Computed values

Compound, Space group, Case, Theory, Remark, Result
cubic Y3NbO7, I213, -, HSE06 hybrid DFT, -, calculated energy gap 4.77 eV
orthorhombic SrCaZr10Bi2N5, Cmcm, interstitial helium atom (He_{i}), r2SCAN meta-GGA, -, binding energy of a single interstitial He atom -0.88 eV; partial atomic volume of a single added He atom 8.8 Å³; change in total magnetic moment of the cell on adding one He atom 0.00 Bohr magnetons
Sr6Hf4Ti5O24, Cm, (010) surface, r2SCAN meta-GGA, -, surface formation energy 1.06 J m-2
tetragonal Sr4Zn2O, P4/nmm, -, r2SCAN meta-GGA, -, modulus of rigidity 21 GPa; Young modulus 51 GPa
orthorhombic NiTi(PO4)2, Pnnm, -, r2SCAN+U, the magnetic order is undecided, max. atomic moment 1.70 Bohr magnetons; μ0M 0.00 T; energy advantage of parallel spin alignment over the best alternative arrangement -6 meV per magnetic atom
rhombohedral Sc2ZrTlP2S2, R-3m, (0001) facet, r2SCAN meta-GGA, -, work function Φ 3.09 eV
tetragonal Zr2MnIr5B2, P4/mbm, -, r2SCAN meta-GGA, -, total magnetic moment per atom 0.00 μ_B/atom
TbHSe, P-6m2, neutral Tb vacancy, r2SCAN meta-GGA, unsure; 4f moments left out, total magnetic moment difference (cell with one vacancy minus perfect cell) 0.00 Bohr magnetons